Computed values

Formula; Symmetry; Method; Computed bandgap energy [eV]
Zn2SnGeO6; R3; DD-RSH-CAM; 4.5